Formula; Symmetry; Functional; Result
NaSn2VCl8; P2/m, #10; HSE06 hybrid DFT; calculated Eg 2.07 eV
LaCoNi2; R3m, #160; r2SCAN meta-GGA; "nearest-neighbour Co–Ni distance 2.36 Å; shortest Ni–Ni distance 2.39 Å; nearest-neighbour La–Co distance 2.69 Å"
TlGaHfBr6; P-31c; r²SCAN+rVV10; "electric field gradient Vzz at Tl 2.20 ×10²¹ V/m²; asymmetry parameter η of the Tl EFG tensor 0.00; electric field gradient Vzz at Ga 0.81 ×10²¹ V/m²; asymmetry parameter η of the Ga EFG tensor 0.00; abs(CQ) for Ga 3.34 MHz; position of the highest-frequency peak in the gallium NQR spectrum 1.67 MHz"
Sc2Ni2In; Cmmm, #65; r2SCAN meta-GGA; "shear modulus G 39.6 GPa; Young's modulus 105 GPa; Poisson ratio 0.32; density ρ 6.16 g/cm^3; bulk modulus of elasticity 97.8 GPa; A^U 1.5"
La2Ir3Ga5; Ibam, #72; r2SCAN meta-GGA; "CIELAB lightness 73; CIELAB a* 1; CIELAB yellow-blue coordinate b* 4; C* 5"
L12 TiPt3; Pm-3m, #221; r2SCAN meta-GGA; "σ_abs/V for a small spherical nanoparticle in water at λ = 400–700 nm 5.8 μm²/μm³; σ_abs/V for a small spherical nanoparticle in water at λ = 700–1350 nm 2.4 μm²/μm³"
BaLaMnNbO6; P1, #1; r²SCAN+U; calculated Eg 2.50 eV
In2Ga3Bi2; C2/m, #12; r²SCAN+rVV10; "avg. Bader charge (In) 0.24 e; avg. Bader charge (Ga) -0.06 e; avg. Bader charge (Bi) -0.15 e"